| compound | symmetry | case | functional | remark | result |
|---|---|---|---|---|---|
| B-diniobium pentoxide | - | oxygen interstitial | r2SCAN with HSE06 band edges | further charges may be stable | transition level above valence band (+2/+1) 1.19 eV; transition level below conduction band (+2/+1) 2.88 eV; transition level above valence band (+1/0) 1.85 eV; transition level below conduction band (+1/0) 2.22 eV; transition level above valence band (0/-2) 2.42 eV; transition level below conduction band (0/-2) 1.65 eV |
| monoclinic Sr2RhSbO6 | P21/c | lanthanum-on-strontium substitution | HSE06 | - | transition level above valence band (+1/0) 1.93 eV; transition level below conduction band (+1/0) 0.10 eV |
| monoclinic CaInF5 | C2/c | calcium-on-indium antisite | r2SCAN with HSE06 band edges | further charges may be stable | transition level above valence band (0/-1) 3.30 eV; transition level below conduction band (0/-1) 4.07 eV |
| orthorhombic Y3AlO6 | Cmc21 | yttrium interstitial | r2SCAN with HSE06 band edges | - | transition level above valence band (+3/+2) 4.37 eV; transition level below conduction band (+3/+2) 1.71 eV; transition level above valence band (+2/+1) 4.76 eV; transition level below conduction band (+2/+1) 1.31 eV; transition level above valence band (+1/0) 5.12 eV; transition level below conduction band (+1/0) 0.95 eV |
| SrBiS2F | P4/nmm | interstitial H | HSE06 | By its imaginary polar vibration the perfect crystal would distort at 0 K, and these numbers are for the undistorted form | transition level above valence band (+1/0) 1.22 eV; transition level below conduction band (+1/0) 0.00 eV |
| orthorhombic Ba2Al2O5 | Imma | chromium-on-aluminum substitution, at (0, 0.25, 0.07) on a 4e lattice site | r2SCAN with HSE06 band edges | The perfect crystal gains by a distortion that a defect or a carrier set off in another calculation, so it is probably unstable at 0 K, and these numbers are for the undistorted form | transition level above valence band (+3/+2) 0.26 eV; transition level below conduction band (+3/+2) 3.90 eV; transition level above valence band (+2/+1) 1.49 eV; transition level below conduction band (+2/+1) 2.67 eV; transition level above valence band (+1/0) 2.28 eV; transition level below conduction band (+1/0) 1.89 eV |
| tetragonal Al2SiTe | I-42d | magnesium-on-aluminum substitution | DD-RSH-CAM | further charges may be stable | transition level above valence band (0/-1) 0.58 eV; transition level below conduction band (0/-1) 1.07 eV |
| triclinic Nb2MoO8 | P1 | molybdenum-on-niobium antisite, Wyck. 1a, frac. coords. 0 0 0 | HSE06 | further charges may be stable | transition level above valence band (+1/0) 2.66 eV; transition level below conduction band (+1/0) 0.64 eV |